Task: estimate the revPBE result for the (11-20) surface of CuGaOS [P3m1, no. 156] (6.9 Å film) (remark: doubtful).
Answer: density of electronic states g(E) within roughly 0.2 eV on either side of the Fermi level 0.195 states/eV per atom